We ran GGA-PBEsol on Rh$_{5}$W$_{3}$ (#38) and found that its lowest zone-center optical phonon frequency (negative if imaginary) is 101.2 cm-1, its electron-phonon interaction constant lambda is 0.416 and its mean free path l$_{e}$ of conduction electrons at 300 K is 4.982 nm.

When TaLaBa$_{2}$O$_{6}$ (#12) (at p = 5 GPa) is calculated with r2SCAN meta-GGA, the lowest zone-center optical phonon frequency (negative if imaginary) is 69.66 cm-1.

We ran PET-OMat-S (machine-learned potential) on MgPd$_{2}$Sc$_{3}$ (#123) and found that its lowest zone-center optical phonon frequency (negative if imaginary) is 76.49 cm-1.

We ran GGA-PBEsol on SrHfO3 (Cmcm) (+1% biaxial strain in the (001) plane) and found that its lowest zone-center optical phonon frequency (negative if imaginary) is -77.54 cm-1, its average ε$_{∞}$ is 4.476 and its n$_{∞}$ (orientational average) is 2.115.

When AgPt$_{6}$Sb (#225) (constrained to the Pt$_{6}$CuSb lattice) is calculated with GGA-PBEsol, the lowest zone-center optical phonon frequency (negative if imaginary) is 40.40 cm-1.

When MgRb$_{2}$I$_{3}$Cl (#71) is calculated with r2SCAN+D3(BJ), the lowest zone-center optical phonon frequency (negative if imaginary) is 29.78 cm-1, the average ε$_{∞}$ is 3.079 and the n$_{∞}$ (orientational average) is 1.755.

When InCdBa$_{2}$ (#225) (constrained to the Ba$_{2}$ZnIn lattice) is calculated with PET-OMAD-S (machine-learned potential), the lowest zone-center optical phonon frequency (negative if imaginary) is 49.82 cm-1.

We ran PET-MAD-S 1.6 (machine-learned potential) on RhSn (P63/mmc) and found that its lowest zone-center optical phonon frequency (negative if imaginary) is 137.2 cm-1.

We ran DFT-LDA on chalcopyrite ZnGeSb$_{2}$ (#122) and found that its lowest zone-center optical phonon frequency (negative if imaginary) is 51.67 cm-1.

We ran PET-OMat-S (machine-learned potential) on Na$_{3}$KTe$_{2}$ (#115) and found that its lowest zone-center optical phonon frequency (negative if imaginary) is 55.37 cm-1.

When unstrained AlSb (F-43m) is measured, the thermal conductivity is 0.56 W/(cm K) and the thermal conductivity is 0.6 W/(cm K) (298 K, lattice part). When unstrained AlSb (cubic, F-43m) is measured, the thermal conductivity is 0.57 W/(cm K) (300 K). We ran PET-MAD-S 1.6 (machine-learned potential) on AlSb (F-43m) (-2.4% biaxial strain in the (001) plane) and found that its lowest zone-center optical phonon frequency (negative if imaginary) is 313.3 cm-1, its orientation-averaged phonon thermal conductivity at 300 K is 45.33 W m-1 K-1, its basal-plane (⊥ c) lattice thermal conductivity at T = 300 K is 43.65 W m-1 K-1, its c-axis phonon thermal conductivity κ$_{ph}$ at T = 300 K is 48.70 W m-1 K-1 and its lattice thermal conductivity (κ$_{xx}$ + κ$_{yy}$ + κ$_{zz}$)/3 at 300 K with one isotope per element is 46.35 W m-1 K-1.

We ran HSE06 hybrid DFT on Hg$_{3}$Pt$_{2}$Sr (#191) and found that its lowest zone-center optical phonon frequency (negative if imaginary) is 28.61 cm-1.

When Ca$_{2}$LiNTe (#123) is calculated with optB88-vdW, the lowest zone-center optical phonon frequency (negative if imaginary) is 114.3 cm-1.

When MgTiO3 (geikielite (hexagonal), R-3) is measured, the refractive index is 2.19 (mean index). When magnesium titanium trioxide (#63) is calculated with r2SCAN+D3(BJ), the lowest zone-center optical phonon frequency (negative if imaginary) is -68.21 cm-1, the average ε$_{∞}$ is 5.187 and the n$_{∞}$ (orientational average) is 2.277.

We ran r2SCAN meta-GGA on SrGa2S4 (I422) and found that its lowest zone-center optical phonon frequency (negative if imaginary) is 61.30 cm-1, its average ε$_{∞}$ is 4.798, its n$_{∞}$ (orientational average) is 2.190 and its birefringence (n$_{e}$ − n$_{o}$) is 0.239.

We ran GGA-PBEsol on V4C2SSe (P-6m2) and found that its lowest zone-center optical phonon frequency (negative if imaginary) is 116.5 cm-1, its phonon contribution to the basal-plane electrical resistivity at 300 K is 35.54 uOhm cm, its ρ$_{ph}$(300 K) along c is 48.48 uOhm cm, its electron-phonon interaction constant lambda is 0.544 and its mean free path l$_{e}$ of conduction electrons at 300 K is 3.318 nm.